With transition-state theory on optB88-vdW//r2SCAN+rVV10 (no better than guessing on published processes), we obtain for the initial uptake of bis(ethylcyclopentadienyl)ruthenium after the inhibitor aniline (100 Pa; a layer with a one-molecule gap in each cell wherever it stays) on bare Ru(0001) versus amorphous Si2N2O with 1.7 NH2, 3.4 OH and 3.4 NH per nm² (precursor at 10 Pa) (remark: r2SCAN+rVV10 missed its lab check on sticking probabilities; first steps on ideal surfaces, not a film's selectivity; one patch of a glass that a learned potential made; the slab has a lower form; this approach missed its lab check on selectivity; uptake on Ru(0001) may be too high; uptake on Si2N2O may be too high) a log10 of the uptake rate on Ru(0001) over that on Si2N2O (150 °C) of 20.8, a log10 of the uptake rate on Ru(0001) over that on Si2N2O (250 °C) of 16.7 and a log10 of the uptake rate on Ru(0001) over that on Si2N2O (350 °C) of 14.0.